Computed values

1. (010) PbSnSSe surface (#8), 8.5 Å film: DFT-PBEsol surface energy 0.34 J/m2
2. (100) Ca₃Ag₂Zn surface (#65), 10.2 Å film: rev-vdW-DF2 (remark: doubtful: it includes the strain energy of another functional's geometry) surface energy 0.73 J/m2
3. (110) C49 HfGe₂ surface, 14.7 Å film: r2SCAN+D3(BJ) surface energy 1.87 J/m2
4. (100) MnFe₇ surface (#139), 3.9 Å film: vdW-DF2 (remark: doubtful: it includes the strain energy of another functional's geometry) surface energy 2.25 J/m2